Relaxed structures from a DFT study of these cases:
- a Si dangling bond (backed by two C and one N) with added SH near the interface of nitrided SiO2 on 4H-SiC(11-20)
- a Si dangling bond (backed by two C and one N) near the interface of nitrided SiO2 on 4H-SiC(11-20)

They can include metastable forms and reference structures, such as a clean host or a free molecule. Learned potentials proposed many of the starting structures, and made any amorphous part.

A periodic cell (C68H4N12O60SSi107), relaxed in r2SCAN:
252
Lattice="10.6618 0 0 0 10.0772 0 0.2082 1.0451 27.3764" pbc="T T T"
Si 2.627 0.177 0.604
C 2.727 2.146 0.567
Si 7.982 0.375 0.749
Si 0.961 2.903 0.713
Si 9.944 5.407 0.694
Si 6.209 7.816 0.709
C 6.274 9.683 0.727
Si 6.268 2.847 0.801
Si 4.593 5.287 0.788
Si 0.934 7.853 0.791
N 7.84 2.122 0.941
N 6.216 4.602 0.909
N 0.883 4.667 0.878
N 4.634 7.039 0.905
N 10.018 7.153 0.937
N 0.999 9.615 0.867
C 8.935 4.667 2.131
C 3.609 9.666 2.138
Si 0.073 0.241 2.193
Si 5.363 0.266 2.218
C 0.048 2.13 2.177
Si 3.587 2.753 2.216
Si 8.912 2.775 2.187
C 3.586 4.65 2.232
Si 1.827 5.292 2.226
Si 7.167 5.286 2.208
C 1.883 7.167 2.235
C 7.207 7.174 2.161
Si 3.653 7.76 2.213
Si 8.981 7.806 2.203
C 8.957 9.705 2.174
C 5.345 2.15 2.264
Si 2.715 0.223 3.723
Si 8.066 0.255 3.749
C 2.695 2.124 3.74
Si 9.823 5.286 3.738
Si 6.3 7.803 3.741
C 6.283 9.695 3.742
C 8.064 2.157 3.766
Si 0.922 2.758 3.753
Si 6.272 2.772 3.778
C 0.938 4.652 3.765
C 6.287 4.665 3.771
Si 4.498 5.281 3.773
C 4.52 7.181 3.773
C 9.832 7.187 3.768
Si 0.959 7.799 3.77
C 0.935 9.69 3.758
Si 0.058 0.244 5.299
Si 5.393 0.244 5.284
C 0.049 2.138 5.298
C 5.382 2.139 5.302
Si 3.602 2.756 5.287
Si 8.938 2.767 5.304
C 3.606 4.646 5.301
C 8.94 4.655 5.286
Si 1.828 5.279 5.301
Si 7.165 5.288 5.301
C 1.843 7.175 5.302
C 7.176 7.182 5.286
Si 3.621 7.802 5.299
Si 8.95 7.804 5.3
C 3.613 9.691 5.275
C 8.943 9.694 5.291
C 2.716 2.138 6.831
C 8.047 2.142 6.841
Si 0.94 2.762 6.834
Si 6.27 2.766 6.836
C 0.942 4.65 6.837
C 6.275 4.655 6.837
Si 4.497 5.282 6.836
Si 9.831 5.285 6.829
C 4.505 7.178 6.837
C 9.837 7.179 6.835
Si 0.951 7.801 6.834
Si 6.28 7.804 6.823
C 0.946 9.69 6.84
C 6.276 9.692 6.823
Si 2.721 10.321 6.825
Si 8.053 10.325 6.83
C 5.38 2.141 8.366
C 10.713 2.137 8.372
Si 3.604 2.763 8.374
Si 8.936 2.762 8.379
C 3.607 4.652 8.371
C 8.939 4.651 8.368
Si 1.831 5.282 8.371
Si 7.165 5.286 8.37
C 1.84 7.177 8.365
C 7.172 7.179 8.356
Si 3.615 7.803 8.372
Si 8.947 7.802 8.367
C 3.61 9.693 8.368
C 8.944 9.691 8.369
Si 5.387 10.324 8.358
Si 10.72 10.321 8.382
C 2.711 2.139 9.92
C 8.042 2.139 9.919
Si 0.932 2.757 9.914
Si 6.266 2.767 9.9
C 0.938 4.646 9.906
C 6.273 4.656 9.906
Si 4.499 5.285 9.905
Si 9.824 5.278 9.908
C 4.511 7.182 9.909
C 9.84 7.174 9.899
Si 0.956 7.798 9.901
Si 6.287 7.804 9.892
C 0.947 9.688 9.931
C 6.278 9.692 9.887
Si 2.723 10.32 9.916
Si 8.056 10.322 9.908
C 10.703 2.132 11.45
C 5.381 2.151 11.43
C 3.618 4.659 11.441
Si 1.833 5.271 11.437
Si 7.151 5.29 11.445
C 1.85 7.178 11.423
C 7.179 7.186 11.422
Si 8.966 7.803 11.433
C 8.94 9.694 11.449
Si 5.398 10.326 11.417
Si 8.919 2.749 11.47
Si 3.592 2.768 11.462
C 8.923 4.644 11.452
Si 3.631 7.802 11.451
C 3.611 9.699 11.461
Si 10.717 10.312 11.482
C 2.664 2.146 13.042
C 8.017 2.128 13.048
Si 0.889 2.725 13.017
Si 6.25 2.775 12.986
C 0.93 4.629 12.983
C 6.264 4.664 13.024
Si 4.479 5.292 13.002
Si 9.843 5.286 12.963
C 4.553 7.174 13.012
C 9.888 7.173 12.966
Si 0.996 7.791 12.98
Si 6.319 7.8 12.979
C 6.292 9.695 12.954
Si 2.705 10.339 13.01
Si 8.069 10.301 13.017
C 0.951 9.68 13.083
N 2.015 7.109 14.247
N 10.573 2.008 14.331
N 5.221 2.146 14.261
N 3.489 4.628 14.317
N 7.321 7.141 14.281
Si 1.879 5.373 14.419
Si 8.934 7.82 14.444
N 9.01 9.582 14.354
Si 5.345 10.459 14.37
Si 8.989 2.768 14.543
Si 3.639 2.875 14.469
C 8.995 4.67 14.545
Si 7.239 5.382 14.472
Si 3.594 7.821 14.474
C 3.65 9.687 14.486
Si 10.599 10.332 14.566
H 3.141 10.04 15.393
O 6.356 10.123 15.572
O 0.91 5.158 15.736
H 8.41 2.276 15.812
O 6.472 4.928 15.823
O 9.637 7.11 15.757
Si 9.969 5.497 15.916
O 4.217 7.301 15.881
O 3.135 2.513 15.993
O 0.449 9.899 16.079
O 4.156 4.669 17.121
Si 5.738 5.035 17.239
Si 6.402 10.009 17.152
Si 3.328 3.314 17.407
O 9.502 5.03 17.397
Si 4.638 7.582 17.412
O 5.15 9.101 17.606
O 7.795 9.345 17.559
Si 0.534 9.993 17.71
O 6.402 1.4 17.774
O 5.826 6.548 17.789
O 0.352 1.467 18.103
O 1.892 3.588 18.064
O 6.396 3.982 18.266
O 1.972 9.495 18.266
O 3.38 7.337 18.396
O 4.204 2.49 18.504
O 10.094 9.147 18.566
Si 5.812 2.545 18.719
Si 0.935 2.671 18.994
Si 9.851 5.034 18.974
Si 8.533 9.279 18.987
O 0.38 6.11 19.242
Si 2.747 8.514 19.304
O 10.338 3.569 19.456
O 7.871 8.015 19.747
O 8.606 5.489 19.919
O 8.266 10.579 19.926
O 3.996 9.233 20.029
O 1.822 2.129 20.226
O 6.274 2.287 20.229
O 1.764 7.94 20.458
Si 0.619 6.835 20.674
Si 8.407 6.88 20.751
Si 7.204 1.176 20.955
O 9.871 7.445 21.207
Si 4.587 9.71 21.45
O 6.169 10.095 21.456
Si 2.393 1.803 21.685
O 3.755 0.965 21.778
O 0.984 5.72 21.791
O 7.44 6.662 22.017
O 8.06 1.955 22.091
O 1.198 0.984 22.428
O 2.804 3.146 22.506
O 4.295 8.533 22.518
O 9.713 4.069 22.662
O 7.016 4.236 22.87
Si 8.316 3.269 23.014
Si 0.214 5.143 23.09
Si 6.836 5.8 23.268
O 5.292 6.274 23.558
Si 4.907 7.848 23.844
O 1.391 4.583 24.038
O 10.234 6.293 24.009
Si 1.062 10.88 24.031
Si 2.477 3.399 24.067
O 6.35 8.502 24.074
O 10.178 10.841 24.438
O 1.875 9.586 24.523
O 8.477 2.783 24.553
O 7.709 5.974 24.633
O 1.828 2.063 24.691
O 8.882 8.272 24.919
O 7.559 10.512 24.895
O 3.688 3.778 25.054
Si 9.102 6.681 25.079
O 3.962 8.203 25.124
Si 8.865 1.34 25.169
Si 7.432 8.938 25.157
H 0.56 4.504 25.759
Si 2.821 9.173 25.767
S 10.594 3.554 26.465
Si 4.059 4 26.612
O 9.49 6.283 26.591
O 6.97 8.438 26.621
O 3.374 10.488 26.616
O 9.054 1.198 26.767
O 5.603 3.469 26.847
O 1.868 8.373 26.804
O 4.121 5.627 26.85
H 5.956 11.078 27.205

A periodic cell (C68H4N12O60SSi107), relaxed in r2SCAN:
252
Lattice="10.6618 0 0 0 10.0772 0 0.2082 1.0451 27.3764" pbc="T T T"
C 2.715 2.148 0.547
Si 2.618 0.177 0.6
Si 0.948 2.907 0.674
Si 9.936 5.418 0.706
Si 6.196 7.823 0.715
C 6.26 9.691 0.735
Si 7.97 0.371 0.752
Si 6.26 2.857 0.805
Si 4.583 5.292 0.787
Si 0.927 7.856 0.787
N 7.848 2.139 0.925
N 6.207 4.609 0.914
N 0.864 4.669 0.882
N 4.622 7.043 0.909
N 10.005 7.16 0.934
N 0.992 9.616 0.867
C 8.924 4.674 2.142
C 3.597 9.672 2.14
Si 0.063 0.251 2.184
Si 5.349 0.271 2.224
C 0.037 2.144 2.162
Si 3.573 2.759 2.207
Si 8.903 2.782 2.208
C 3.574 4.654 2.229
Si 1.812 5.293 2.226
Si 7.156 5.294 2.214
C 1.87 7.17 2.235
C 7.196 7.181 2.166
Si 3.641 7.764 2.214
Si 8.97 7.812 2.205
C 8.946 9.712 2.178
C 5.336 2.155 2.263
Si 2.703 0.229 3.723
C 2.685 2.13 3.735
Si 0.911 2.766 3.747
Si 9.813 5.293 3.745
Si 6.288 7.808 3.745
C 6.271 9.7 3.746
Si 8.054 0.257 3.754
C 8.05 2.16 3.77
Si 6.257 2.778 3.781
C 0.927 4.658 3.769
C 6.274 4.671 3.775
Si 4.485 5.285 3.774
C 4.508 7.186 3.775
C 9.821 7.193 3.77
Si 0.948 7.806 3.77
C 0.922 9.699 3.756
Si 0.048 0.25 5.299
Si 5.381 0.248 5.288
C 5.37 2.144 5.305
C 10.701 2.144 5.295
Si 3.589 2.761 5.287
Si 8.928 2.772 5.308
C 3.594 4.651 5.303
C 8.928 4.66 5.29
Si 1.817 5.285 5.303
Si 7.154 5.293 5.306
C 1.832 7.182 5.303
C 7.165 7.187 5.29
Si 3.61 7.807 5.302
Si 8.939 7.809 5.303
C 3.601 9.696 5.276
C 8.932 9.698 5.295
C 2.705 2.143 6.832
C 8.037 2.146 6.844
Si 0.93 2.767 6.835
Si 6.259 2.771 6.839
C 0.932 4.655 6.84
C 6.264 4.659 6.841
Si 4.486 5.286 6.839
Si 9.82 5.29 6.833
C 4.494 7.183 6.839
C 9.826 7.184 6.837
Si 0.941 7.806 6.836
Si 6.27 7.808 6.827
C 0.936 9.695 6.841
C 6.266 9.696 6.827
Si 2.711 10.326 6.827
Si 8.043 10.329 6.835
C 5.37 2.146 8.369
C 10.703 2.141 8.374
Si 3.594 2.767 8.377
Si 8.927 2.766 8.383
C 3.596 4.656 8.374
C 8.929 4.655 8.372
Si 1.82 5.286 8.374
Si 7.155 5.29 8.374
C 1.83 7.181 8.367
C 7.162 7.183 8.36
Si 3.605 7.807 8.376
Si 8.937 7.806 8.371
C 3.599 9.697 8.37
C 8.934 9.695 8.373
Si 5.377 10.329 8.363
Si 10.71 10.325 8.385
C 2.702 2.142 9.923
C 8.033 2.143 9.923
Si 0.923 2.761 9.917
Si 6.256 2.771 9.904
C 0.929 4.65 9.91
C 6.264 4.659 9.911
Si 4.489 5.288 9.909
Si 9.814 5.282 9.913
C 4.501 7.185 9.912
C 9.831 7.178 9.902
Si 0.947 7.802 9.904
Si 6.278 7.808 9.897
C 0.938 9.691 9.934
C 6.269 9.696 9.891
Si 2.713 10.324 9.92
Si 8.047 10.326 9.913
C 5.373 2.154 11.434
C 3.61 4.663 11.445
Si 1.824 5.274 11.441
Si 7.142 5.293 11.45
C 1.841 7.181 11.426
C 7.17 7.189 11.426
Si 8.957 7.806 11.438
Si 5.39 10.33 11.423
C 10.695 2.135 11.453
Si 3.583 2.771 11.466
Si 8.911 2.753 11.475
C 8.915 4.647 11.457
Si 3.622 7.806 11.455
C 3.603 9.703 11.465
C 8.932 9.698 11.454
Si 10.709 10.315 11.487
C 2.657 2.149 13.047
Si 0.881 2.727 13.022
Si 6.242 2.777 12.991
C 0.922 4.631 12.988
C 6.256 4.667 13.029
Si 4.471 5.295 13.007
Si 9.835 5.289 12.968
C 4.545 7.177 13.015
C 9.88 7.176 12.97
Si 0.988 7.794 12.984
Si 6.311 7.803 12.983
C 6.284 9.697 12.959
Si 2.697 10.342 13.015
Si 8.062 10.304 13.022
C 8.01 2.131 13.052
C 0.943 9.682 13.087
N 10.566 2.01 14.336
N 5.214 2.148 14.265
N 3.481 4.63 14.322
N 2.007 7.111 14.25
N 7.313 7.143 14.286
Si 1.871 5.376 14.424
Si 8.927 7.822 14.45
N 9.003 9.584 14.36
Si 5.339 10.462 14.377
Si 8.982 2.77 14.549
Si 3.633 2.877 14.476
Si 7.232 5.384 14.478
Si 3.586 7.823 14.479
C 3.643 9.689 14.491
C 8.988 4.673 14.551
Si 10.593 10.334 14.573
H 3.133 10.042 15.398
O 6.35 10.128 15.58
O 0.904 5.16 15.74
H 8.402 2.277 15.817
O 6.467 4.928 15.829
O 9.63 7.112 15.761
Si 9.962 5.5 15.925
O 4.21 7.301 15.884
O 3.134 2.514 16
O 0.446 9.897 16.084
O 4.154 4.669 17.128
Si 5.735 5.036 17.247
Si 6.395 10.01 17.16
Si 3.328 3.313 17.416
O 9.502 5.036 17.408
Si 4.631 7.581 17.416
O 5.139 9.102 17.607
O 7.785 9.34 17.57
Si 0.53 9.989 17.718
O 6.399 1.4 17.785
O 5.822 6.551 17.791
O 0.35 1.464 18.107
O 1.889 3.585 18.069
O 6.395 3.983 18.274
O 1.966 9.489 18.279
O 3.374 7.333 18.4
O 4.205 2.492 18.515
O 10.087 9.144 18.568
Si 5.813 2.546 18.731
Si 0.934 2.667 18.999
Si 9.853 5.033 18.985
Si 8.528 9.275 18.996
O 0.384 6.104 19.259
Si 2.744 8.507 19.315
O 10.335 3.564 19.46
O 7.867 8.011 19.758
O 8.609 5.487 19.931
O 8.266 10.576 19.935
O 4 9.22 20.036
O 1.824 2.122 20.226
O 6.281 2.289 20.24
O 1.767 7.931 20.472
Si 0.619 6.827 20.694
Si 8.41 6.879 20.764
Si 7.209 1.177 20.968
O 9.871 7.449 21.215
Si 4.59 9.7 21.456
O 6.171 10.096 21.465
Si 2.397 1.802 21.686
O 3.751 0.949 21.783
O 0.975 5.714 21.811
O 7.444 6.655 22.031
O 8.071 1.95 22.105
O 1.197 0.995 22.435
O 2.822 3.143 22.499
O 4.307 8.52 22.525
O 9.737 4.051 22.707
O 7.033 4.226 22.88
Si 8.332 3.26 23.035
Si 0.237 5.134 23.134
Si 6.844 5.788 23.279
O 5.296 6.255 23.566
Si 4.913 7.83 23.85
O 10.242 6.295 24.027
Si 1.076 10.89 24.037
Si 2.502 3.412 24.06
O 1.442 4.605 24.051
O 6.362 8.469 24.081
O 1.893 9.594 24.52
O 10.195 10.835 24.454
O 8.471 2.768 24.578
O 7.715 5.956 24.646
O 1.849 2.074 24.693
O 7.572 10.485 24.863
O 3.729 3.764 25.04
O 8.892 8.247 24.964
Si 9.111 6.653 25.102
O 3.969 8.196 25.13
Si 8.868 1.317 25.17
Si 7.439 8.918 25.162
Si 2.826 9.168 25.767
S 10.715 3.512 26.324
Si 4.064 4.002 26.6
O 9.464 6.232 26.622
O 6.956 8.446 26.629
O 3.376 10.483 26.622
O 9.019 1.163 26.769
O 4.12 5.628 26.847
O 1.862 8.376 26.802
O 5.606 3.473 26.851
H 9.539 3.735 26.942
H 5.945 11.085 27.212

A periodic cell (C68H4N12O60SSi107, charge +1, net moment 1 μB), relaxed in r2SCAN:
252
Lattice="10.6618 0 0 0 10.0772 0 0.2082 1.0451 27.3764" pbc="T T T"
Si 2.63 0.175 0.594
C 2.73 2.144 0.561
Si 7.986 0.372 0.738
Si 0.97 2.907 0.721
Si 9.944 5.409 0.688
Si 6.208 7.817 0.702
C 6.276 9.685 0.721
Si 6.272 2.853 0.789
Si 4.593 5.29 0.779
Si 0.935 7.853 0.779
N 7.849 2.127 0.932
N 6.217 4.605 0.906
N 0.883 4.666 0.877
N 4.633 7.04 0.904
N 10.017 7.152 0.929
N 1.001 9.617 0.864
C 8.937 4.669 2.13
C 3.61 9.667 2.136
Si 0.074 0.241 2.188
Si 5.365 0.267 2.21
C 0.05 2.131 2.176
Si 3.59 2.757 2.211
Si 8.914 2.779 2.186
C 3.588 4.652 2.228
Si 1.829 5.295 2.223
Si 7.168 5.29 2.202
C 1.882 7.169 2.231
C 7.207 7.176 2.158
Si 3.654 7.761 2.206
Si 8.981 7.807 2.196
C 8.959 9.706 2.17
C 5.35 2.151 2.257
Si 2.717 0.225 3.717
Si 8.067 0.255 3.742
C 2.698 2.125 3.737
Si 9.823 5.289 3.734
Si 6.301 7.804 3.735
C 6.284 9.697 3.738
C 8.065 2.157 3.763
Si 0.923 2.761 3.752
Si 6.272 2.775 3.773
C 0.939 4.653 3.764
C 6.288 4.667 3.768
Si 4.498 5.283 3.769
C 4.519 7.183 3.771
C 9.832 7.189 3.764
Si 0.96 7.801 3.765
C 0.937 9.691 3.756
Si 0.059 0.246 5.294
Si 5.394 0.246 5.279
C 0.05 2.139 5.296
C 5.383 2.141 5.299
Si 3.601 2.759 5.285
Si 8.937 2.77 5.301
C 3.607 4.648 5.299
C 8.941 4.657 5.284
Si 1.827 5.281 5.298
Si 7.164 5.291 5.298
C 1.843 7.177 5.3
C 7.176 7.184 5.284
Si 3.622 7.804 5.295
Si 8.951 7.807 5.295
C 3.613 9.692 5.273
C 8.943 9.695 5.288
C 2.716 2.139 6.83
C 8.048 2.143 6.839
Si 0.937 2.765 6.835
Si 6.268 2.769 6.835
C 0.943 4.652 6.837
C 6.276 4.657 6.836
Si 4.494 5.285 6.835
Si 9.827 5.288 6.827
C 4.504 7.18 6.837
C 9.836 7.181 6.832
Si 0.952 7.804 6.833
Si 6.282 7.807 6.82
C 0.946 9.691 6.839
C 6.276 9.694 6.822
Si 2.722 10.324 6.822
Si 8.055 10.327 6.827
C 5.379 2.144 8.364
C 10.712 2.139 8.372
Si 3.6 2.767 8.377
Si 8.932 2.766 8.381
C 3.607 4.654 8.371
C 8.939 4.653 8.368
Si 1.826 5.285 8.373
Si 7.16 5.29 8.371
C 1.839 7.179 8.365
C 7.171 7.181 8.356
Si 3.616 7.806 8.373
Si 8.948 7.805 8.367
C 3.608 9.695 8.368
C 8.943 9.693 8.368
Si 5.388 10.328 8.358
Si 10.721 10.324 8.383
C 2.71 2.141 9.921
C 8.041 2.142 9.919
Si 0.927 2.761 9.919
Si 6.261 2.771 9.903
C 0.938 4.649 9.908
C 6.273 4.658 9.907
Si 4.494 5.288 9.909
Si 9.819 5.282 9.912
C 4.509 7.184 9.911
C 9.839 7.176 9.899
Si 0.956 7.802 9.905
Si 6.288 7.808 9.896
C 0.945 9.69 9.932
C 6.277 9.695 9.887
Si 2.723 10.323 9.919
Si 8.056 10.326 9.911
C 5.379 2.155 11.43
C 3.616 4.662 11.443
Si 1.828 5.274 11.444
C 1.848 7.18 11.425
C 7.178 7.188 11.424
Si 8.966 7.806 11.44
C 8.94 9.697 11.45
Si 5.398 10.33 11.423
C 10.701 2.135 11.452
Si 3.587 2.771 11.469
Si 8.915 2.752 11.477
C 8.922 4.647 11.454
Si 7.147 5.293 11.451
Si 3.631 7.806 11.459
C 3.609 9.702 11.464
Si 10.718 10.315 11.489
C 8.016 2.131 13.049
C 2.663 2.15 13.045
Si 0.887 2.728 13.025
Si 6.247 2.778 12.992
C 0.928 4.632 12.986
C 6.262 4.668 13.025
Si 4.477 5.296 13.009
Si 9.839 5.289 12.971
C 4.551 7.178 13.014
C 9.887 7.176 12.968
Si 0.995 7.795 12.989
Si 6.317 7.804 12.986
C 6.29 9.698 12.955
Si 2.704 10.343 13.018
Si 8.067 10.304 13.024
C 0.949 9.683 13.085
N 2.015 7.112 14.249
N 10.57 2.01 14.333
N 5.219 2.148 14.261
N 3.486 4.63 14.318
N 7.32 7.143 14.282
Si 1.877 5.377 14.428
N 9.01 9.584 14.354
Si 5.346 10.462 14.379
Si 3.639 2.878 14.48
C 8.993 4.673 14.549
Si 7.236 5.383 14.481
Si 3.593 7.824 14.484
Si 8.932 7.822 14.454
C 3.649 9.691 14.491
Si 8.986 2.772 14.551
Si 10.599 10.335 14.576
H 3.142 10.042 15.4
O 6.362 10.124 15.573
O 0.908 5.159 15.738
H 8.403 2.273 15.815
O 6.465 4.927 15.823
O 9.638 7.111 15.76
Si 9.967 5.498 15.928
O 4.219 7.3 15.882
O 3.135 2.514 15.997
O 0.45 9.895 16.079
O 4.155 4.668 17.121
Si 5.736 5.034 17.247
Si 6.404 10.01 17.156
Si 3.328 3.314 17.417
O 9.498 5.028 17.401
Si 4.639 7.582 17.417
O 5.148 9.103 17.6
O 7.795 9.34 17.559
Si 0.534 9.99 17.716
O 6.403 1.403 17.772
O 5.829 6.549 17.788
O 0.349 1.466 18.097
O 1.889 3.586 18.064
O 6.398 3.981 18.268
O 1.974 9.494 18.265
O 3.38 7.336 18.397
O 4.207 2.49 18.509
O 10.094 9.142 18.565
Si 5.815 2.544 18.724
Si 0.932 2.667 18.993
Si 9.848 5.029 18.981
Si 8.534 9.273 18.99
O 0.378 6.105 19.243
Si 2.747 8.514 19.305
O 10.335 3.563 19.458
O 7.872 8.009 19.748
O 8.603 5.482 19.924
O 8.266 10.574 19.926
O 3.997 9.234 20.028
O 1.821 2.119 20.22
O 6.278 2.284 20.232
O 1.763 7.94 20.457
Si 0.62 6.833 20.674
Si 8.407 6.875 20.755
Si 7.206 1.171 20.957
O 9.871 7.437 21.213
Si 4.587 9.708 21.45
O 6.169 10.092 21.459
Si 2.391 1.796 21.68
O 3.752 0.959 21.785
O 0.993 5.718 21.791
O 7.441 6.657 22.023
O 8.065 1.946 22.095
O 1.192 0.984 22.426
O 2.793 3.142 22.503
O 4.296 8.527 22.517
O 9.72 4.063 22.665
O 7.021 4.227 22.875
Si 8.322 3.262 23.011
Si 0.217 5.142 23.085
Si 6.836 5.791 23.268
O 5.291 6.263 23.56
Si 4.909 7.838 23.837
O 1.391 4.588 24.049
O 10.235 6.289 24.007
Si 1.057 10.877 24.026
Si 2.471 3.397 24.061
O 6.355 8.487 24.07
O 10.176 10.819 24.441
O 1.885 9.593 24.519
O 8.488 2.775 24.553
O 7.707 5.966 24.637
O 1.8 2.074 24.697
O 8.886 8.263 24.938
O 7.552 10.501 24.9
O 3.686 3.766 25.049
Si 9.102 6.67 25.075
O 3.97 8.199 25.125
Si 8.861 1.325 25.159
Si 7.431 8.925 25.154
H 0.568 4.475 25.727
Si 2.829 9.17 25.757
S 10.603 3.539 26.461
Si 4.064 4 26.599
O 9.501 6.251 26.588
O 6.966 8.429 26.621
O 3.379 10.486 26.615
O 9.058 1.197 26.761
O 5.606 3.469 26.842
O 4.12 5.625 26.847
O 1.873 8.374 26.799
H 5.96 11.079 27.198
